InGaZnO4 (R3m) with V on 11.1% of the In sites (1.4×10²¹ cm⁻³) (crystal with Ga and Zn in separate layers, periodic array of neutral dopants, at the undoped r2SCAN lattice, a competing form, site symmetry m) was studied in DFT (r2SCAN) (remark: not checked against measurements), where its energy relative to the preferred form with site symmetry m equals 0.03 eV, its average V nearest-neighbor distance equals 2.075 Å, its distance from V to its closest neighboring atom equals 2.056 Å, its maximum nearest-neighbour distance of V equals 2.084 Å, its off-centre displacement of vanadium equals 0.01 Å and its magnetic moment per impurity atom equals 2 Bohr magnetons.
substitutionally Ta-doped MgZnO<sub>2</sub> (Pmc21, 6.25% of Zn sites, 1.3×10²¹ cm⁻³) (ordered alloy, periodic array of neutral dopants, at the undoped r2SCAN lattice, third-lowest competing form, site symmetry m) was studied in DFT (r2SCAN) (remark: not checked against measurements), where its energy relative to the preferred form with site symmetry m equals 0.30 eV, its average Ta nearest-neighbor distance equals 2.014 Å, its distance from Ta to its closest neighboring atom equals 1.914 Å, its maximum nearest-neighbour distance of Ta equals 2.157 Å, its off-centre displacement of tantalum equals 0.33 Å and its magnetic moment per impurity atom equals 1 Bohr magnetons.